Calculated properties

tetragonal Sc2WMo [P4mm, no. 99] by BEEF-vdW -> volume 20 Å³/atom